| crystal | space group | case | theory | remark | result | measured |
|---|---|---|---|---|---|---|
| monoclinic C14H8Se2 | P21/c, No. 14 | - | HSE12 | - | calculated smallest direct gap 3.373 eV; hole mass (harmonic mean over directions) 2.982 m_e | - |
| triclinic C2H7N3O2 | P-1, No. 2 | - | HSE06+D3(BJ) | - | calculated smallest direct gap 5.282 eV; hole mass (harmonic mean over directions) 3.646 m_e | - |
| monoclinic ScGaInBN4 | Pm, No. 6 | - | hybrid DFT (HSE06) | - | calculated smallest direct gap 2.489 eV | - |
| monoclinic AuCl3 (auric chloride) | P21/c, No. 14 | sheared by +4.5% between the [001] and [010] axes | M08-HX | - | calculated smallest direct gap 5.227 eV; median energy of the optical transitions 11.22 eV | - |
| rock-salt rubidium fluoride | Fm-3m, No. 225 | +2% axial strain along [001] at fixed cross-section | DFT (r2SCAN) | - | calculated smallest direct gap 6.365 eV | unstrained RbF (Fm-3m): band gap = 10.4 eV |
| hexagonal GeC (germanium carbide) | P63/mmc, No. 194 | - | GFN1-xTB (tight binding) | doubtful: it relaxed to a cell whose proportions differ from the given one's by over 8% | calculated smallest direct gap 1.856 eV | - |
| trigonal MgTiF6 (magnesium fluorotitanate) | P-31c, No. 163 | - | hybrid DFT (HSE06) | - | calculated smallest direct gap 7.036 eV | - |
| Bi3SbTe3 | P21/m | on the lattice of Bi3SbSe3 | optPBE-vdW | - | calculated smallest direct gap 0.362 eV | - |
| triclinic HgGa2SSe3 | P1, No. 1 | - | mBJ | - | calculated smallest direct gap 2.048 eV | - |
| NaBaCdSb | F-43m | - | DD-RSH-CAM | - | calculated smallest direct gap 0.740 eV | - |
| tetragonal Pb4SnSe3Te2 | I4mm, No. 107 | - | hybrid DFT (HSE06) | - | calculated smallest direct gap 0.660 eV | - |
| ZnAl2O4 | P-42m | - | GW (G0W0@r²SCAN) | - | calculated smallest direct gap 5.937 eV | - |
| As2O3 | R3m | - | DSH | - | calculated smallest direct gap 6.167 eV | As2O3 (monoclinic, P21/c): band gap = 4.0 eV |
| triclinic C18H12Br4 | P-1, No. 2 | P = 6 GPa | r²SCAN+D3(BJ) | - | calculated smallest direct gap 1.190 eV | - |
| monoclinic LiBiO2 | P21/m, No. 11 | - | r²SCAN+D3(BJ) | - | calculated smallest direct gap 2.784 eV | - |
| Y4LaIn3O12 | P-1 | - | SCAN | - | calculated smallest direct gap 3.602 eV | - |
| trigonal SnZnSe2 | P3m1, No. 156 | P = 2 GPa | evGW@r²SCAN | - | calculated smallest direct gap 1.050 eV | - |
| AsCl5 | C2/m | at 0.5 GPa | GW (G0W0@r²SCAN) | - | calculated smallest direct gap 3.081 eV | - |
| orthorhombic CaPbSn2O6 | Pmm2, No. 25 | - | DFT (r2SCAN) | - | calculated smallest direct gap 3.069 eV | - |
| orthorhombic K2SiAsP | Ima2, No. 46 | - | HSE12s | - | calculated smallest direct gap 2.275 eV | - |
| tetragonal Cs2CdTiO4 | I-4, No. 82 | - | hybrid DFT (HSE06) | - | calculated smallest direct gap 4.895 eV; shear modulus (Hill average) 12.72 GPa; Young's modulus (Hill average) 34.97 GPa; elastic constant C11 90.30 GPa; elastic constant C12 25.29 GPa; elastic constant C13 42.41 GPa | - |
| La5AgS8 | I-4 | - | hybrid DFT (HSE06) | - | calculated smallest direct gap 2.824 eV; hole mass (harmonic mean over directions) 1.140 m_e | - |
| triclinic C10H8Br2Cl2Sb2Pt | P-1, No. 2 | - | r²SCAN+D3(BJ) | - | calculated smallest direct gap 0.442 eV | - |
| tetragonal SrPbMo2O8 | I-4, No. 82 | -0.8% axial strain in the [001] direction | RS-DDH | - | calculated smallest direct gap 5.299 eV | - |
| tetragonal MgSnSe2 | P4/nmm, No. 129 | - | N12-SX | - | calculated smallest direct gap 0.565 eV; median energy of the optical transitions 2.504 eV | - |
| Sr2BiSbO4BrCl | Pm | at 8 GPa | rev-vdW-DF2 | - | calculated smallest direct gap 3.707 eV | - |
| monoclinic SbO2IF8 | P21/c, No. 14 | P = 6 GPa | DD-PBE0 | - | calculated smallest direct gap 6.984 eV | - |
| triclinic C6H10Cl4N4Pt | P-1, No. 2 | P = 1.5 GPa | HSE06+D3 | - | calculated smallest direct gap 4.018 eV | - |
| hexagonal SrNiO3 (strontium nickelate) | P63mc, No. 186 | -0.75% (11-20) biaxial strain | DFT-PBEsol | - | calculated smallest direct gap 1.285 eV | - |
| SnSe (stannous selenide) | - | nanosheet, under an in-plane biaxial strain of +3% | WC | - | calculated smallest direct gap 0.928 eV | - |
| CdAlF5 | Immm | - | hybrid DFT (HSE06) | - | calculated smallest direct gap 7.090 eV | - |
| Ag2AsOF5 | Imm2 | +1% biaxial strain in the (001) plane | DFT-PBEsol | - | calculated smallest direct gap 1.194 eV | - |